First-principles data

When Co3Ag2Cu2 in Cm is calculated with MVS, the density of states within about 0.2 eV of the Fermi level is 0.856 states/eV per atom, the spin polarisation near the Fermi level is -69.29 % and the largest spin moment on one atom is 1.961 μB.
When Y2MnPt3Si4 in P-4m2 is calculated with SevenNet-0 (machine-learned potential), the volume is 17.0 Å³/atom.
We ran LDA on Mg2BeCd3S6 in P3m1 (remark: doubtful: it includes the strain energy of another functional's geometry) and found that its energy of formation is -0.96 eV/atom.
When In5Ga3Se7S in P3m1 is calculated with r²SCAN-L, the mean electron mass is 0.19 m_e.
When SiCl4 in I-43m (P = 2 GPa) is calculated with r²SCAN+D4, the mean electron mass is 0.89 m_e.
When Mg2Pb3GeSn2Te8 in C2/m is calculated with PET-MAD-S 1.6 (machine-learned potential) (remark: without LO-TO splitting), the top optical phonon is 166 cm-1.
When Mg2Ta2O7 in C2/m (at the lattice parameters of Mg2V2O7) is calculated with WC, the computed smallest direct gap is 3.475 eV.
We ran PBEsol on Cd3Zn3SeTe5 in P3m1 and found that its energy of formation is -0.39 eV/atom.
When SrPdNiSi5 in Imm2 (at the lattice parameters of SrPdNiGa5) is calculated with AM05, the density of states within about 0.2 eV of the Fermi level is 0.363 states/eV per atom.
We ran HSE06 on tetragonal SrCuO2 and found that its volume is 13.2 Å³/atom.
We ran OFR2 on Zn2SnSe4 in I-4 and found that its computed band gap is 0.99 eV.
When ZnHgSe2 in P2_1/m is calculated with B3LYP, the computed smallest direct gap is 1.523 eV.